monoclinic C$_2$H$_{12}$B$_2$N$_2$ in P2$_1$/c, no. 14; DD-PBE0; calculated E$_g$^dir 9.632 eV
monoclinic MoSb$_3$W in Cm, no. 8, at 1 GPa; r2SCAN; density of electronic states g(E) within roughly 0.2 eV on either side of the Fermi level 0.384 states/eV per atom
orthorhombic MoO$_8$V$_2$ in Cmm2, no. 35; PBEsol; formation energy per atom -2.2 eV atom⁻¹
tetragonal CrCs$_4$Te$_4$ in I-42m, no. 121; LDA; volume 44 Å3/atom
cubic Al$_2$Ho in Fd-3m, no. 227, +3.6% uniaxial strain along [001]; PET-OMat-S (machine-learned potential) (remark: not the ground state); strain-induced change in total energy 11.72 meV/atom; uniaxial stress σ (positive in tension) 5.012 GPa
NbCo3Zn2 in P4/mmm; r2SCAN; density of electronic states g(E) within roughly 0.2 eV on either side of the Fermi level 0.802 states/eV per atom; spin polarization near the Fermi level -15.51 %; max. atomic spin moment m$_s$ 1.682 μ_B
triclinic Li$_4$H$_{16}$As$_3$PC$_4$O$_{12}$ in P1, no. 1; HISS; calculated E$_{gap}$ 7.5 eV
cubic AlNbNiTa in F-43m, no. 216; WC; density of electronic states g(E) within roughly 0.2 eV on either side of the Fermi level 1.485 states/eV per atom; average v$_F$ 2.086 10⁵ m/s
tetragonal B$_2$MgS$_4$ in I4/m, no. 87; SevenNet-l3i5 (machine-learned potential); Voigt–Reuss–Hill shear modulus 21.66 GPa; Hill-averaged Young's modulus 52.45 GPa; C11 47.39 GPa; C12 16.40 GPa; C13 9.06 GPa; C33 126.4 GPa
trigonal CaN$_2$O$_8$Zr in P-3, no. 147; HSE12; calculated E$_{gap}$ 5.4 eV
trigonal GePTl in P3m1, no. 156; r2SCAN; density of electronic states g(E) within roughly 0.2 eV on either side of the Fermi level 0.028 states/eV per atom
trigonal Al$_3$Hf$_2$Mn$_4$ in P-3m1, no. 164, no spin; r2SCAN; volume 14 Å3/atom